First-principles data

compound	space group	system	theory	remark	result
Al2NiCo	P4/mmm	-	HSE06 hybrid DFT	-	computed bandgap 0.00 eV
Ga5As2Bi3	I-4m2	on the lattice of Ga5As2Sb3	r2SCAN meta-GGA	-	average nearest-neighbor distance 2.560 Å; average nearest-neighbor distance at the 4-coordinate Bi site 2.649 Å
1T-NbS2	-	-	LDA+SOC	-	density of states within about 0.2 eV of the Fermi energy 0.572 states/eV per atom
Cd2SeTe	P3m1	+1% biaxial strain in the (11-20) plane	HSE06 hybrid DFT	-	lattice strain Δd/d0 of the (11-20) planes -0.960 %
Al3Fe3Si	R-3m	-	PET-OMat-S (machine-learned potential)	-	Hill shear modulus 101.1 GPa; E_Hill 253.0 GPa; single-crystal elastic constant C11 327.1 GPa; single-crystal elastic constant C12 110.5 GPa; single-crystal elastic constant C13 85.30 GPa; single-crystal elastic constant C33 310.4 GPa
RbBrCl2	R-3m	+2% biaxial strain in the (0001) plane	HSE06 hybrid DFT	-	computed bandgap 3.78 eV
C2I4O2Pt2	C2/c	-0.8% biaxial strain in the (010) plane	HSE06+D3(BJ)	doubtful	electron band mass 1.99 m0
SnWS4	Cm	-	HSE06 hybrid DFT	-	computed bandgap 0.00 eV
ordered Al0.5In0.5	Amm2	-	GAM	-	computed bandgap 0.00 eV
Al2CaAs2	P63/mmc	-	HSE06 hybrid DFT	-	computed minimum direct band gap 1.781 eV
Mg2ScNbO6	Fm-3m	-	DD-PBE0	-	computed minimum direct band gap 2.625 eV
Pt3LaB	P4mm	-	HSE06 hybrid DFT	-	K0 177 GPa
MnAgSe2	R3m	-	DFT-LDA	doubtful: it relaxed to a cell whose proportions differ from the given one's by over 8%	atomic volume 18.1 Å³/atom
Pb2SrN2	P-3m1	on the lattice of SrCa2N2	HSEsol	-	computed bandgap 0.40 eV
Li3SbS4	I4/mmm	-	EV93	doubtful: the average over energy may be far from the value at the Fermi level itself, and can even change the other way	density of states within about 0.2 eV of the Fermi energy 0.480 states/eV per atom
AlCd2AgSe4	Amm2	-	HSE12	-	computed bandgap 0.57 eV